1. SrPd4Si2(001) (P42/mnm, tetragonal), film thickness 9.4 Å: DFT (LDA) (remark: doubtful) density of states within about 0.2 eV of the Fermi level 0.628 states/eV per atom
2. TiPt2Zn2(100) (C2/m, monoclinic), film thickness 9.2 Å: DFT (r2SCAN) work function 4.28 eV
3. H6Cu3NiO6Cl2 (R-3m), neutral O interstitial, 36-atom cell, from the pure elements: DFT (PBEsol) (remark: doubtful) formation energy 0.81 eV
4. SrAgIn(10-10) (P-62m, hexagonal), film thickness 6.7 Å: EV93 (remark: doubtful) density of states within about 0.2 eV of the Fermi level 0.548 states/eV per atom